Simulation summary

Crystal, Symmetry, System, Functional, Remark, Result, observed
YNbO₄, P2/c, "(001) facet, 5.3 Å film", SCAN, -, electron affinity 3.00 eV, -
CsSbF₆, R3̄, "(112̄0) facet, 11.3 Å film", HSE06@PBE, -, calculated smallest direct gap 7.881 eV, -
Ga₅InN₆, P3m1, "substitutional Pb impurity at the Ga site (Pb_Ga) (site 1 of 5), 1 in 15", PBE, "doubtful: the moment doesn't fit the electron count, so bands are partly filled on this k-mesh", net spin moment of the cell 0.875 μB; largest spin moment on one atom 0.142 μB, -
SiSb2O7, P63/m, -, PBEsol, -, formation energy -1.32 eV per atom, -
MgAl2Se4, Fd-3m, -, PBEsol+U, -, mean electronic relative permittivity 6.947; long-wavelength refractive index (mean over directions) 2.636; birefringence (extraordinary less ordinary index) 0.000, -
tetragonal rutile VO₂, -, "(100) facet, 6.8 Å film", PET-OMat-S (machine-learned potential), -, surface energy 1.04 J/m², -
Ni2Cu3, C2/m, "(100) surface, 7.2 Å film", LDA, doubtful: it includes the strain energy of another functional's geometry, surface energy 3.05 J/m², -
cubic SnTe, -, "neutral interstitial Li (Liᵢ), 32-atom cell, Sn-rich", PBE, -, formation energy -0.27 eV, -
Hf4TiSnS12, P-1, "sheet, 2 layers", HSE06, -, ionization energy 6.96 eV, -
C14 TaCo₂, P6₃/mmc, "substitutional Al impurity at the Co site (Al_Co) (site 2 of 2), 1 in 24", PBE, -, lattice constant a 4.783 Å; lattice constant c 7.728 Å; mean distance from the doped site to its 6 nearest neighbours 2.407 Å; change in volume per atom 0.564 %, -
CrSi₂, I4/mmm, "(110) facet, 10.9 Å film", PBE, doubtful, calculated band gap 0.00 eV, bulk CrSi2 (P6222): band gap = 0.3 eV (approximate)
In₂Al₄N₅P, P3m1, "neutral Al vacancy (V_Al) (site 4 of 4), 36-atom cell", PBEsol, -, largest shift of a host atom 0.737 Å, -
MoCrC₂, P3̄m1, "(101̄0) facet, 7.3 Å film", PBEsol, doubtful, density of states within about 0.2 eV of the Fermi level 0.537 states/eV per atom, -
MnCoBi₂Sb₂, Pm, -, PBE, -, magnetic moment 0.40 μB per atom, -
CaMg3H8, Immm, "Au substituting for Mg (site 1 of 2), 1 in 6", r²SCAN+D3(BJ), -, substitution energy 3.13 eV, -
rock-salt EuO, -, "(001) facet, 5.1 Å film", PBE, doubtful, density of states within about 0.2 eV of the Fermi level 1.035 states/eV per atom; spin polarisation near the Fermi level 87.90 %, -
CoNiSbI, P3m1, -, PBEsol, -, lattice constant a 3.916 Å; lattice constant c 5.308 Å; density 8.629 g/cm³; mean distance to the nearest neighbour 2.562 Å; shortest distance between two atoms 2.530 Å, -
InGa3As3Sb, Cm, "(010) surface, 4.2 Å film", PBEsol, -, surface energy 0.46 J/m², -
galena (PbS), -, "neutral S vacancy (V_S), 32-atom cell, Pb-rich", PBE, -, formation energy 0.95 eV, -
InSe, R3m, "nanosheet, 3 layers", HSE06+D3(BJ), -, calculated smallest direct gap 1.578 eV, "bulk InSe (rhombohedral, R3m): smallest direct gap = 1.35 eV"
MgSn₄GeO₆, Pmm2, "substitutional N impurity at the O site (N_O) (next to 2 Mg), 1 in 12", r²SCAN+rVV10, -, substitution energy 4.04 eV, -
Sc₂InGaO₆, R3, -, SevenNet-l3i5 (machine-learned potential), -, volume 11.8 Å³ per atom, -
BaSnF4, P4/nmm, "sheet, 1 layer", PBE+D3, -, electron affinity 1.27 eV, -
IrSn2, Fm-3m, "(111) surface, 3.7 Å film", r2SCAN, doubtful: it includes the strain energy of another functional's geometry, surface energy 0.85 J/m², -